Crystal & Space group & System & Method & Remark & Result & lab value \\
\hline
rhombohedral Al$_4$BiAsSb$_2$ & #160 & - & PET-OMAD-S (machine-learned potential) & - & elastic constant C$_{44}$ 24.66 GPa; ν$_H$ 0.275; polycrystalline P-wave velocity 4.307 km/s; transverse sound velocity v$_t$ of the polycrystalline aggregate 2.398 km/s; Debye temperature derived from elastic moduli 261.4 K & - \\
tetragonal BaV$_2$P$_2$ & #139 & - & hybrid DFT (HSE06) & without LO-TO splitting & highest optical phonon frequency at Γ 382 cm-1 & - \\
rhombohedral P$_2$SSe$_2$ & #166 & - & rVV10 & doubtful: the gap is so narrow that the bands may be inverted & hole effective mass m$_h$* harmonically averaged over directions 0.259 mₑ & - \\
tetragonal beryllium monoxide & #136 & - & PET-OMAD-S (machine-learned potential) & - & bulk modulus 199 GPa & BeO (wurtzite, P63mc): bulk modulus = 222.83 GPa (298 K, isothermal, Hill average of single-crystal elastic constants, ultrasonic pulse) \\
HfTiSnS6 & R3 & - & DFT (LDA) & - & theoretical lowest direct bandgap 0.649 eV & - \\
rhombohedral KSr$_2$O$_6$I & #148 & +1.5% (11$\bar{2}$0) biaxial strain & DFT-PBEsol & - & lowest zone-centre optic mode frequency (negative when imaginary) 80.34 cm-1; direction-averaged optical dielectric constant 3.300; long-wavelength refractive index n$_∞$ averaged over polarisation directions 1.817 & - \\
orthorhombic Ba$_2$SnOS$_3$ & #71 & - & PBEsol+U & - & electron effective mass m* 0.30 mₑ & - \\
Pb4CdTeSe4 & I4/m & - & r2SCAN+SOC & doubtful: it includes the strain energy of another functional's geometry & formation energy -0.53 eV per atom & - \\